Simulation summary

Crystal, Symmetry, Method, Result
WTe₂, R3m, rVV10, maximum zone-centre phonon frequency ω_max of the modelled cell 227.5 cm⁻¹
ordered Zn₀.₂₅Hg₀.₇₅Se, Amm2, DFT-LDA, maximum zone-centre phonon frequency ω_max of the modelled cell 210.3 cm⁻¹; ΔE_mix vs. P42/mnm HgSe and P42/mnm ZnSe 18.05 meV atom⁻¹
KI₂, C2/m, GGA-PBEsol, maximum zone-centre phonon frequency ω_max of the modelled cell 153.4 cm⁻¹
Bi₂Te₅, C2/m, r2SCAN+D3(BJ), maximum zone-centre phonon frequency ω_max of the modelled cell 154.7 cm⁻¹
ordered In₀.₅Ga₀.₅As, Cm, r²SCAN, maximum zone-centre phonon frequency ω_max of the modelled cell 258.2 cm⁻¹; ΔE_mix vs. P63mc InAs and P63mc GaAs 10.02 meV atom⁻¹
Cd2STe, I41/amd, MACE-MPA-0 (machine-learned potential), maximum zone-centre phonon frequency ω_max of the modelled cell 227.2 cm⁻¹
Ca₄SnP, P4/mmm, MACE-MPA-0 (machine-learned potential), maximum zone-centre phonon frequency ω_max of the modelled cell 188.7 cm⁻¹
BeHg₄Te₅, I4̄, r²SCAN, maximum zone-centre phonon frequency ω_max of the modelled cell 402.8 cm⁻¹